We ran DFT-LDA on magnesium monoxide (MgO) and found that its static relative permittivity is 9.3. When MgO (Fm-3m) is measured, the static permittivity is 10 (298 K).